Calculated properties

Compound, Space group, Case, Functional, Remark, Result
Ni2 Sb1 Zr2, "P4/mbm, #127", -, MACE-MPA-0 (machine-learned potential), -, stiffness matrix element C44 49.80 GPa; Poisson's ratio (Voigt–Reuss–Hill average) 0.354; longitudinal sound speed in the polycrystalline material 4.640 km s⁻¹; polycrystalline shear wave velocity 2.206 km s⁻¹; θD from the mean sound velocity 285.9 K
Pb5 S3 Te2, "R-3m, #166", -, SOGGA, -, theoretical band gap 0.41 eV
As4 Ga1 In4 P1(010) slab, "Cm, #8", thickness t = 8.4 Å, r2SCAN+rVV10, -, surface energy σ 0.71 J m⁻²
Co1 Hf1 Si2(001) slab, "Cmcm, #63", thickness t = 3.9 Å, HSEsol, doubtful: it includes the strain energy of another functional's geometry, surface energy σ 2.01 J m⁻²
Se4 Ta1 W1, "Pmma, #51", "neutral V_W, 24-atom supercell, elemental reference states", optB88-vdW, doubtful: it includes the strain energy of another functional's geometry, E_f 2.97 eV
La1 Ru2 Sb2, "I4/mmm, #139", -, DFT (PBEsol), -, cell volume per atom 21.4 Å3/atom
Pt1 Y2 Zn5, "P2_1/m, #11", "neutral Pt_Zn (9-fold site), 32-atom supercell", SOGGA11, -, density of states within about 0.4 eV of the Fermi energy 0.501 states/eV per atom
Al1 Ni1 Rh2(110) slab, "Fm-3m, #225", thickness t = 6.2 Å, PET-OMat-S (machine-learned potential), -, surface energy σ 1.92 J m⁻²
Br3 I1 Li1 Mn1 Na1, "P1, #1", -, DFT (r2SCAN), -, cell volume per atom 33.2 Å3/atom
Cu2 Ga9 Sc3, "C2/m, #12", "Y_Sc (next to 2 Cu and 10 Ga), 1 of 6 replaced", hybrid DFT (HSE06), -, density of states within about 0.4 eV of the Fermi energy 0.284 states/eV per atom
Ga1 Ir2 Ta1, "I4/mmm, #139", -, PET-MAD-S 1.6 (machine-learned potential), -, stiffness matrix element C44 93.58 GPa; Poisson's ratio (Voigt–Reuss–Hill average) 0.305; longitudinal sound speed in the polycrystalline material 4.713 km s⁻¹; polycrystalline shear wave velocity 2.495 km s⁻¹; θD from the mean sound velocity 335.6 K
IrCuO4, I41md, "neutral Cu-on-Ir antisite, 24-atom cell, from the pure elements", DFT-LDA, doubtful: it includes the strain energy of another functional's geometry, E_f 3.47 eV
Co4 In1 O8, "F-43m, #216", -, PET-OMat-S (machine-learned potential), without LO-TO splitting, highest Γ-point phonon frequency 716 cm⁻¹
Be2 Cd1 Hg1 Te4, "I-42m, #121", -, vdW-DF2, -, heat of formation -0.23 eV atom⁻¹
Ru1 Ti3 Zn2, "P4/mmm, #123", -, r2SCAN-L, doubtful: it includes the strain energy of another functional's geometry, heat of formation -0.38 eV atom⁻¹
Hf6CoZn2, P-62m, -, DFT-LDA, doubtful: it includes the strain energy of another functional's geometry, heat of formation -0.20 eV atom⁻¹
PbSeO4 (lead(II) selenate), "P2_1/c, #14", "neutral V_O (site 3 of 4), 24-atom supercell, elemental reference states", DFT (PBEsol), -, E_f 0.96 eV
C2 Ge3 Pb1 Si14, "Pm, #6", -, DFT (PBEsol), -, cell volume per atom 19.3 Å3/atom
Cu1 Sc1 Sr1 Te3, "P2_1/m, #11", -, hybrid DFT (HSE06), -, shortest interatomic distance 2.679 Å
Ba1 O2 Sr1, "P4/mmm, #123", -, PBEsol+D3, -, theoretical band gap 1.98 eV
MoPt2Si3, Pmc21, "neutral Pt vacancy (10-fold site), 24-atom cell", DFT-LDA, -, density of states within about 0.4 eV of the Fermi energy 0.274 states/eV per atom
Ga1 Pd1 U1, "P31m, #157", "neutral V_Pd (next to 6 Ga and 3 U), 27-atom supercell", DFT (r2SCAN), -, density of states within about 0.4 eV of the Fermi energy 1.069 states/eV per atom; degree of spin polarisation around EF 50.02 %; total magnetization of the cell 23.63 μ_B; highest spin moment of any atom 2.358 μ_B
Ga2 Ge1 Mg1 O6(010) slab, "C2/c, #15", thickness t = 10.4 Å, r2SCAN+D3(BJ), -, theoretical band gap 2.48 eV
Au1 Cu5, "Cmmm, #65", "neutral V_Cu (site 2 of 3), 36-atom supercell", DFT (r2SCAN), -, density of states within about 0.4 eV of the Fermi energy 0.284 states/eV per atom
H1 I1 S1 Tl2, "P4mm, #99", "As_S, 1 of 6 replaced", DFT (r2SCAN), -, energy of substitution 2.05 eV
RuAl2, I4/mmm, "Sb substituting for Ru, 1 in 9", PBEsol+SOC, "doubtful: the moment doesn't fit the electron count, so bands are partly filled on this k-mesh", total magnetization of the cell 0.838 μ_B; highest spin moment of any atom 0.152 μ_B; maximum magnitude of the site-projected orbital moment 0.001 μ_B
TaV3Cu2, Amm2, -, BEEF-vdW, -, heat of formation 0.07 eV atom⁻¹
Be4 Fe1 Si1, "F-43m, #216", -, DFT (PBEsol), -, incompressibility 182 GPa
As5 Ga8 Ge1 P1 Sb1, "P1, #1", two dopants in close proximity, DFT (r2SCAN), -, unit cell dimension a 8.018 Å; b-axis length 8.063 Å; c-axis length 13.44 Å; d_min(Ge–Ge) 3.877 Å
scheelite-type ScVO4, I41/a, "As substituting for V, 1 in 8", vdW-DF, doubtful: it includes the strain energy of another functional's geometry, energy of substitution 5.31 eV
C14 Mg2Lu, -, -, hybrid DFT (HSE06), -, density of states within about 0.4 eV of the Fermi energy 0.688 states/eV per atom
Cd1 Mg2 O6 Sn3, "P1, #1", "F_O (site 2 of 3), 1 of 12 replaced", r2SCAN+D3(BJ), -, unit cell dimension a 5.365 Å; b-axis length 5.441 Å; c-axis length 7.761 Å; average distance from the dopant site to its 4 nearest neighbors 2.369 Å; atomic volume change ΔΩ/Ω0 0.794 %